Formula, System, Theory, Remark, Result
bare Rh(111) surface, "ordered monolayer of the carboxylic acid C9H18O2 (R-COOH → RCOO* + ½ H2, R = octyl), 4.02 molecules per nm², 1 per cell", r²SCAN+rVV10 on rev-vdW-DF2 geometries, not checked against measurements, reaction energy per molecule relative to the uncoated surface and gas-phase molecules (negative = favorable) -1.66 eV; work function of the surface without the monolayer 5.24 eV
bare Ni(111) surface, "ordered monolayer of the phosphonic acid C10H6F17O3P (R-PO(OH)2 → RPO3H* + ½ H2, R = 1H,1H,2H,2H-perfluorodecyl), 2.4 molecules per nm², 1 per cell", optB88-vdW on rev-vdW-DF2 geometries, not checked against measurements, reaction energy per molecule relative to the uncoated surface and gas-phase molecules (negative = favorable) -2.63 eV
bare (110)-oriented RuAl surface, "ordered monolayer of the alcohol C10H5F17O (R-OH → RO* + ½ H2, R = 1H,1H,2H,2H-perfluorodecyl), 2.28 molecules per nm², 2 per cell", rev-vdW-DF2, not checked against measurements; r2SCAN+rVV10's magnetism here may be an artefact, reaction energy per molecule relative to the uncoated surface and gas-phase molecules (negative = favorable) -1.68 eV; area-normalized reaction energy with respect to the uncoated substrate and the vapor (negative values favorable) -3.8 eV/nm²; work function of the surface without the monolayer 4.95 eV
clean (001) surface of monoclinic ZrO2, "ordered monolayer of the amine C10H6F17N (R-NH2 → RNH2*, R = 1H,1H,2H,2H-perfluorodecyl), 3.73 molecules per nm², 1 per cell", r²SCAN+rVV10 on rev-vdW-DF2 geometries, not checked against measurements; the surface may rebuild to a lower form, reaction energy per molecule relative to the uncoated surface and gas-phase molecules (negative = favorable) -2.30 eV
uncovered (10-10) surface of hexagonal wurtzite-type ZnO, "ordered monolayer of the thiol C11H25NS (R-SH → RS* + H*, R = 11-aminoundecyl, H* on a surface anion), 3.98 molecules per nm², 2 per cell", r²SCAN+rVV10 on rev-vdW-DF2 geometries, not checked against measurements, reaction energy per molecule relative to the uncoated surface and gas-phase molecules (negative = favorable) -2.92 eV